Computed values

Compound  Symmetry  System  Functional  Remark  Result
Sr-Mg-In-Al compound SrMgIn₂Al  I4̄m2  neutral Sr_In, relative to the pure elements, supercell of 25 atoms  DFT (PBEsol)  -  energy of formation 2.3 eV
barium aluminum nitride (Ba₃AlN₃)  P6₃/m  -  GW (G₀W₀@r2SCAN)  -  computed largest eigenvalue gap in the neighborhood of the Fermi level 0.489 eV; computed energy separation between the highest filled and lowest empty states 0.489 eV
Ba2TiSnO6  Fm-3m  N substituting for O, 1 in 24  hybrid DFT (HSE06)  doubtful: the run may have ended in a false, metastable or unconverged electronic or spin state  computed largest eigenvalue gap in the neighborhood of the Fermi level 2.839 eV; computed energy separation between the highest filled and lowest empty states 0.000 eV
ThCr2Si2-type RbCo₂Se₂  -  (100) slab, 7.6 Å slab  DFT (PBEsol)  -  net magnetization 0.0 Bohr magnetons per atom
Ba-Sr-Zn compound Ba₂SrZn  P4mm  (110) slab, 5.7 Å slab  MACE-MPA-0 (machine-learned potential)  -  surface energy 0.3 J m-2
Sc4In3AlN8  R3m  neutral In vacancy (site 1 of 3), 48-atom cell  DD-r2SCANH  doubtful: the moment doesn't fit the electron count, so bands are partly filled on this k-mesh  computed largest eigenvalue gap in the neighborhood of the Fermi level 1.034 eV; computed energy separation between the highest filled and lowest empty states 0.000 eV; net spin magnetization integrated over the cell 0.780 Bohr magnetons; largest on-site spin moment 0.370 Bohr magnetons
cesium strontium zinc sulfide (Cs₂SrZn₂S₄)  C2/m  -  PET-OMat-S (machine-learned potential)  -  incompressibility 24 GPa
Nb-Pt compound NbPt₂  I4/mmm  (110) slab, 7.2 Å slab  MACE-MPA-0 (machine-learned potential)  -  surface energy 1.7 J m-2